According to RPBE, Cd at the fcc Al Σ5 (210)[001] symmetric tilt GB (one segregated atom for every 0.89 nm² of boundary) (remark: the same calculation in r2SCAN missed its lab check) has a solute segregation energy to the lowest-energy site from a substitutional site in bulk Al (negative if bound) of -0.48 eV.